| crystal | space group | system | functional | remark | result |
|---|---|---|---|---|---|
| InGaZnO4 in a low-density amorphous state at 4.75 g/cm³ | - | O atom (bonded to 1 In, 1 Ga and 2 Zn; 3.19 Å from the defect) at two interstitial H from a split H2 (charge 0; as one H on metal and a hydroxyl; the metals nearest to either H are In at 1.7 Å, Zn at 2.4 Å, Zn at 2.4 Å, In at 2.8 Å and Zn at 3.4 Å) | r2SCAN meta-GGA | such values missed their lab check; a learned potential made the glass; the structure isn't a minimum in HSE06 | quadrupole coupling C_Q of ¹⁷O -3.52 MHz; field-gradient asymmetry η 0.70 |
| ZrO2 | Pca21 | polar orthorhombic structure, axes b < c < a, in shear on (001) along [100], other stresses relaxed | r2SCAN meta-GGA | - | distance between the Zr-O neighbours that the load stretches most (at 7% shear strain) 2.467 Å |
| α-aluminum oxide | R-3c | Mg_Al–Zn_Al complex, charge 0, spin 1, about C1 symmetry, nucleus: Zn with 6 O at 1.92 to 2.24 Å, part of the defect, 2.24 Å from the atom with the most spin | HSE06 hybrid DFT | the sign means little, as η is near 1 | quadrupole coupling eQVzz/h of ⁶⁷Zn -16.6 MHz; field-gradient asymmetry η 0.97 |
| Si vacancy near the interface of nitrided SiO2 on Si(110) | - | 2.7 Å into the Si from interface 1, at a site bonded to 4 Si | HSE06 hybrid DFT | one site in one model; a nearby site is lower; a lower state of another sort isn't counted; the defect moves or rebonds away from this site; includes a wider rearrangement of the stack; its rebonding leaves an atom further out short of a bond; this method missed its lab check | effective correlation energy U (charge -1) -0.15 eV |
| zinc blende cadmium telluride | - | Re_Cd defect, net spin moment: 4 μB for charge +1, 5 μB for charge 0, metastable defect configuration for charge +1 | HISS | this method missed its lab check | transition level above valence band (+1/0) 0.56 eV; transition level below conduction band (+1/0) 1.28 eV |
| beta-silicon nitride | - | Al_Si–Al_Si complex, charge -1, spin 1/2, about Cs symmetry, nucleus: Si with 4 N at 1.69 to 1.75 Å, 3.43 Å from the atom with the most spin, mean of 4 alike | HSE06 hybrid DFT | the isotropic part lacks core polarization | principal ²⁹Si hyperfine value (smallest in size) 2.36 MHz; principal ²⁹Si hyperfine value (middle in size) 3.73 MHz; principal ²⁹Si hyperfine value (largest in size) 3.83 MHz |
| solid W(C10H18F4P2)(CO)5 (C10H18F4P2 has SMILES CC(C)(C)P1C(F)(F)P(C(C)(C)C)C1(F)F) | - | molecular solid crystallizing in P21/c, primitive cell containing 8 formula units | PBE0-D4//rev-vdW-DF2 | the same calculation in rev-vdW-DF2 missed its lab check on differences between like compounds | static sublimation energy (no vibrations) 107.7 kJ/mol; sublimation enthalpy at 298 K (estimated as the static energy minus 2RT) 102.7 kJ/mol; D4 dispersion part of the static sublimation energy 118.9 kJ/mol |
| cubic yttria | Ia-3 | Si_Y–V_O complex, C1 geometry, q = -3 | HSE06 at r2SCAN's lattice | - | bond length Si-O (at the defect) 1.769 Å |
| VSi2 | P6222 | free-standing 0.65 nm diameter [2-1-10] nanowire, 12 atoms per repeat, as V4Si8, 300 K, current along the wire | r2SCAN meta-GGA | not checked against measurements; partly reconstructed from the ideal cut; magnetic here, unlike the bulk, perhaps spuriously; functionals differ widely on its moments; another spin state competes | ballistic conductance (Fermi level shifted by -0.2 eV) 1.12 G₀; ballistic conductance (Fermi level shifted by -0.1 eV) 1.29 G₀; ballistic conductance (Fermi level shifted by +0.1 eV) 1.51 G₀; ballistic conductance (Fermi level shifted by +0.2 eV) 0.977 G₀ |
| clean GaAs(110) under +1.5% biaxial strain | - | reaction AsH3(g) → AsH2* + H* (dissociative adsorption; AsH2 goes to the Ga atom and H to the As atom) at two bonded surface atoms (bare Ga and bare As), in-plane supercell area 1.39 nm² | ωB97M-V//r2SCAN+rVV10 | not checked against measurements | adsorption energy before reaction (negative if bound) -0.67 eV; reaction energy (from the separated reactants to the product) -0.78 eV |
| clean NiSi(010) surface (indexed in Pnma with b as the shortest axis) | - | C atom (bonded to 2 H, N and C; one of 6 alike) of intact adsorbed Ta(NtBu)(NEt2)3, surface concentration Γ = 0.44 nm⁻² | r2SCAN on r2SCAN+rVV10 geometries | the thin slab distorts; the surface is metastable, as it has a lower form | Bader charge of C (ground state) 0.40 e; Bader charge of C (with the core hole, counting its charge) -0.73 e; adsorbate's gain of Bader electrons with the core hole (which overstates the charge transfer) 0.40; range of the initial-state C 1s shifts over the like atoms (highest less lowest) 0.48 eV |
| α-cristobalite SiO2(101) at a single-silanol coverage of 4.9 groups/nm² | - | etch step (*CH2)2(*O)SiF + CH3F(g) → (*CH2)2SiF2 + *OCH3 (CH3F breaking the Si-O back bond; CH2 in place of two of the site's O neighbours), A_cell = 1.63 nm² | r2SCAN+rVV10 | - | highest occupied level of the slab (before the step, relative to vacuum) -7.67 eV; lowest unoccupied level of the slab (before the step, relative to vacuum) -1.38 eV; highest occupied level of the slab (after the step, with any gaseous product gone, relative to vacuum) -7.48 eV; lowest unoccupied level of the slab (after the step, with any gaseous product gone, relative to vacuum) -1.38 eV |